DFT results

With transition-state theory on rev-vdW-DF2//r2SCAN+rVV10, we obtain for (dimethylamino)dimethyl(3,3,3-trifluoropropyl)silane adsorbed on clean (111) surface of copper (0.88 nm² surface unit cell, gas-phase pressure of 10 Pa) (remark: this method missed its lab check on desorption; crowded by its periodic images) a log10 θ_mol,eq (fractional, non-reactive) at 250 °C of -8.2.

With transition-state theory on optB88-vdW//r2SCAN+rVV10, we obtain for trichloro(cyclopentadienyl)hafnium adsorbed on a full inhibitor layer of acetylacetone (enol) (bound by Hacac + NH2* → C5H7O2* + NH3; 3.4 per nm²) on amorphous Si3N4 surface with 4.3 NH2 nm⁻² and 4.3 NH nm⁻² (1.16 nm² surface unit cell, gas-phase pressure of 10 Pa) (remark: not checked against measurements; one patch of a glass that a learned potential made; the slab has a lower form; with estimated vibrations) a log10 θ_mol,eq (fractional, non-reactive) at 250 °C of -5.1.

With transition-state theory on r2SCAN+rVV10, we obtain for Mo(CO)6 adsorbed on a full inhibitor layer of acetylacetone (enol) (bound by Hacac → C5H7O2* + ½ H2; 3.3 per nm²), less one molecule per cell, on clean (110) surface of molybdenum (1.54 nm² surface unit cell, gas-phase pressure of 10 Pa) (remark: not checked against measurements; with estimated vibrations) a log10 θ_mol,eq (fractional, non-reactive) at 250 °C of -8.3.

With transition-state theory on optB88-vdW//r2SCAN+rVV10, we obtain for bis(ethylcyclopentadienyl)ruthenium adsorbed on a full inhibitor layer of ethanol (bound by EtOH → C2H5O* + ½ H2; 6.7 per nm²) on clean (110) surface of tungsten (1.48 nm² surface unit cell, gas-phase pressure of 10 Pa) (remark: not checked against measurements; with estimated vibrations) a log10 θ_mol,eq (fractional, non-reactive) at 250 °C of -7.2.

Calculations on Mo(C6H6)2 adsorbed on a-WO3 with 4.1 OH/nm² (W native oxide model) (1.46 nm² surface unit cell, gas-phase pressure of 10 Pa) with transition-state theory on rev-vdW-DF2//r2SCAN+rVV10 (remark: not checked against measurements; a structure isn't fully relaxed; an electron probably moves on adsorption; may be too low, as electrons probably enter the slab's coarsely sampled conduction band; one patch of a glass that a learned potential made; the adsorbed molecule is an ion) yield a log10 θ_mol,eq (fractional, non-reactive) at 250 °C of -1.7.

Calculations on aniline adsorbed on bare WC(0001), ending in W (0.88 nm² surface unit cell, gas-phase pressure of 10 Pa) with transition-state theory on rev-vdW-DF2//r2SCAN+rVV10 (remark: not checked against measurements) yield a log10 θ_mol,eq (fractional, non-reactive) at 250 °C of 0.0.

With transition-state theory on r2SCAN+rVV10, we obtain for MoO2Cl2 adsorbed on (3 NH2 + 1 NH3) per 4 top Al atoms on AlN(0001) (1.00 nm² surface unit cell, gas-phase pressure of 10 Pa) (remark: not checked against measurements; includes a surface proton's move; the polar slab has an unscreened field) a log10 θ_mol,eq (fractional, non-reactive) at 250 °C of -7.5.

With transition-state theory on r2SCAN+rVV10, we obtain for AsH3 adsorbed on 2×1 reconstruction of the Si0.5Ge0.5 (100) surface terminated with one hydrogen per dimerized atom (1.22 nm² surface unit cell, gas-phase pressure of 10 Pa) (remark: not checked against measurements; one random arrangement of the alloy) a log10 θ_mol,eq (fractional, non-reactive) at 250 °C of -8.9.

Calculations on tricarbonyl(trimethylenemethane)ruthenium adsorbed on a full inhibitor layer of butylphosphonic acid (bound by BuPO3H2 + OH* → PC4H10O3* + H2O; 5.4 per nm²), less one molecule per cell, on amorphous Al2O3 with 7.2 OH/nm² (1.11 nm² surface unit cell, gas-phase pressure of 10 Pa) with transition-state theory on HSE06-D3(BJ)//r2SCAN+rVV10 (remark: not checked against measurements; one patch of a glass that a learned potential made; the reference layer relaxed to a lower form; the slab has a lower form; with estimated vibrations) yield a log10 θ_mol,eq (fractional, non-reactive) at 250 °C of -8.9.

With transition-state theory on rev-vdW-DF2//r2SCAN+rVV10, we obtain for RuO4 adsorbed on a full inhibitor layer of thiophene (bound by thiophene → C4H3S* + ½ H2; 3.9 per nm²), less one molecule per cell, on bare (100) face of TiN (1.78 nm² surface unit cell, gas-phase pressure of 10 Pa) (remark: not checked against measurements; its electronic state is in doubt; with estimated vibrations) a log10 θ_mol,eq (fractional, non-reactive) at 250 °C of 0.0.

With transition-state theory on HSE06-D3(BJ)//r2SCAN+rVV10, we obtain for tricarbonyl(trimethylenemethane)ruthenium adsorbed on a full inhibitor layer of acetic acid (bound by AcOH + OH* → C2H3O2* + H2O; 0.7 per nm²) on methyl-terminated amorphous SiO2 with residual OH (2.8 Si-CH3 and 1.4 OH per nm²), a model of SiOCH (1.45 nm² surface unit cell, gas-phase pressure of 10 Pa) (remark: not checked against measurements; one patch of a glass that a learned potential made; the slab may have a lower form; with estimated vibrations) a log10 θ_mol,eq (fractional, non-reactive) at 250 °C of -8.8.

Calculations on H2O adsorbed on a full inhibitor layer of butylphosphonic acid (bound by BuPO3H2 + OH* → PC4H10O3* + H2O; 3.3 per nm²) on amorphous HfO2 with 6.7 OH per nm² (1.19 nm² cell, gas at 10 Pa) with transition-state theory on ωB97M-V//r2SCAN+rVV10 (remark: r2SCAN+rVV10 missed its lab check on layers' densities and losses; includes a rearrangement of the surface; one patch of a glass that a learned potential made) yield a log10 θ_mol,eq (fractional, non-reactive) at 250 °C of -5.2.

With transition-state theory on ωB97M-V//r2SCAN+rVV10, we obtain for H2 adsorbed on non-crystalline TiO2 with 4.1 OH groups per square nanometre and Ru(CO)3(tmm·H) grafted onto O by reaction of Ru(tmm)(CO)3 with a surface O-H group (1.46 nm² surface unit cell, gas-phase pressure of 10 Pa) (remark: not checked against measurements; one patch of a glass that a learned potential made) a log10 θ_mol,eq (fractional, non-reactive) at 250 °C of -8.4.

Calculations on tetraisopropoxohafnium adsorbed on a full inhibitor layer of aniline (bound by aniline → C6H6N* + ½ H2; 1.9 per nm²), less one molecule per cell, on bare Ru(0001) (1.57 nm² cell, gas at 10 Pa) with transition-state theory on rev-vdW-DF2//r2SCAN+rVV10 (remark: not checked against measurements; with estimated vibrations) yield a log10 θ_mol,eq (fractional, non-reactive) at 250 °C of 0.0.

With transition-state theory on HSE06-D3(BJ)//r2SCAN+rVV10, we obtain for tricarbonyl(trimethylenemethane)ruthenium adsorbed on a full inhibitor layer of butanethiol (bound by BuSH + OH* → C4H9S* + H2O; 5.6 per nm²), less one molecule per cell, on native copper oxide modeled as Cu2O(100) with 5.6 bridging OH nm⁻² (1.43 nm² surface unit cell, gas-phase pressure of 10 Pa) (remark: not checked against measurements; with estimated vibrations) a log10 θ_mol,eq (fractional, non-reactive) at 250 °C of -9.3.

With transition-state theory on HSE06-D3(BJ)//r2SCAN+rVV10, we obtain for MoO2Cl2 adsorbed on a full inhibitor layer of butanal (bound by butanal + H* → C4H9O*; 3.0 per nm²) on hydroxylated m-ZrO2(-111) with 4.5 bridging OH/nm² (1.33 nm² surface unit cell, gas-phase pressure of 10 Pa) (remark: not checked against measurements; it binds more strongly between the inhibitors; rates may be too high at low temperature; with estimated vibrations) a log10 θ_mol,eq (fractional, non-reactive) at 400 °C of -3.7.

Calculations on tricarbonyl(trimethylenemethane)ruthenium adsorbed on a full inhibitor layer of trimethoxy(propyl)silane (bound by Si(nPr)(OMe)3 → SiC6H15O3* + ½ H2; 1.8 per nm²) on clean (111) surface of platinum (1.67 nm² surface unit cell, gas-phase pressure of 10 Pa) with transition-state theory on optB88-vdW//r2SCAN+rVV10 (remark: not checked against measurements; with estimated vibrations) yield a log10 θ_mol,eq (fractional, non-reactive) at 250 °C of -7.6.

With transition-state theory on optB88-vdW//r2SCAN+rVV10, we obtain for (tert-butyl)phosphine adsorbed on a-Si2N2O with NH2, OH and NH surface densities of 1.7, 3.4 and 3.4 nm⁻² (1.18 nm² surface unit cell, gas-phase pressure of 10 Pa) (remark: not checked against measurements; one patch of a glass that a learned potential made; the slab has a lower form) a log10 θ_mol,eq (fractional, non-reactive) at 250 °C of -6.6.

With transition-state theory on HSE06-D3(BJ)//r2SCAN+rVV10, we obtain for tricarbonyl(trimethylenemethane)ruthenium adsorbed on wurtzite CoO(0001) with 5.7 bridging OH per nm² (a model of native cobalt oxide) (1.40 nm² surface unit cell, gas-phase pressure of 10 Pa) (remark: not checked against measurements) a log10 θ_mol,eq (fractional, non-reactive) at 250 °C of -7.5.

Calculations on trimethoxy(propyl)silane adsorbed on bare TiSi2(001) in the C54 phase (1.57 nm² surface unit cell, gas-phase pressure of 10 Pa) with transition-state theory on optB88-vdW//r2SCAN+rVV10 (remark: not checked against measurements; a lower, reacted state exists; includes a rearrangement of the surface; the slab has a lower form) yield a log10 θ_mol,eq (fractional, non-reactive) at 250 °C of 0.0.

With transition-state theory on optB88-vdW//r2SCAN+rVV10, we obtain for bis(ethylcyclopentadienyl)ruthenium adsorbed on a full inhibitor layer of (dimethylamino)trimethylsilane (bound by SiMe3(NMe2) + H* → SiC3H9* + C2H7N; 3.9 per nm²), less one molecule per cell, on amorphous Ta2O5 with 4.7 OH/nm² (1.27 nm² surface unit cell, gas-phase pressure of 10 Pa) (remark: not checked against measurements; crowded by its periodic images; one patch of a glass that a learned potential made; the slab has a lower form; with estimated vibrations) a log10 θ_mol,eq (fractional, non-reactive) at 250 °C of -5.5.